crystal, symmetry, case, functional, remark, formation energy from the elements [eV per atom]
tetragonal Cd1 Mg1 O4 Sn2, P4mm, -, DFT-LDA, doubtful: it includes the strain energy of another functional's geometry, -1.6
Ge1 Sb2 Se4, -, free-standing 2D crystal, vdW-DF-cx, -, -0.2
rhombohedral Br1 P1 Zn2, R3m, -, PBE+D3(BJ), -, -0.4
tetragonal Ge5 Si3 Sn2, I-4m2, -, DFT (PBEsol), -, 0.1
orthorhombic Cu4 In1 Mn1 Sm1, Pnma, -, DFT (PBE), -, -0.1
rhombohedral C1 Hf1 N1 Ti1, R3m, -, DFT-LDA, -, -1.6
tetragonal Fe1 Pb2, P42/mnm, -, r2SCAN meta-GGA, doubtful: it includes the strain energy of another functional's geometry, 0.5
rhombohedral Si1 Zn5, R32, -, PET-OMat-S (machine-learned potential), -, 0.1
ZrPtNi2Si4, Pm, -, DFT-LDA, doubtful: it includes the strain energy of another functional's geometry, -0.6
orthorhombic Fe2 Ge3 Sc2 Ti1, Cmcm, -, DFT (PBE), -, -0.6
half-Heusler MgAuSn, -, -, WC, -, -0.5
trigonal As1 In2 P1, P3m1, -, DFT (PBE), -, -0.2
ZrWO5, Pmn21, -, DFT (PBE), -, -2.6
rhombohedral Bi2 Li1 Na1 O6, R3, -, PW91, doubtful: it includes the strain energy of another functional's geometry, -1.2
monoclinic Ge2 Hf1 Ni1 Si2, C2, -, PET-OMat-S (machine-learned potential), -, -0.1
delafossite AuAlO2, R-3m, -, DFT (PBEsol), -, -1.7
monoclinic As1 Nb1 P1, Cm, -, DFT (PBEsol), -, -0.7
cubic Au1 Bi1 Ni2, Fm-3m, -, DFT (PBEsol), -, 0.1
monoclinic Co2 Ge1 Pt2 Si1, Pm, -, PET-OMat-S (machine-learned potential), -, -0.4
Ba2FeNbO6, Amm2, spins ferromagnetic, DFT (PBE), -, -2.5
tetragonal B2 Fe1 Mo1, I41md, -, DFT (PBE), -, -0.4
monoclinic Cl4 Cs3 La3 Si2, Cc, -, r2SCAN meta-GGA, -, -1.4
InGaSc2N4, P-42m, -, WC, -, -0.9
trigonal S1 Se1 Si1, P3m1, -, rVV10, -, -0.4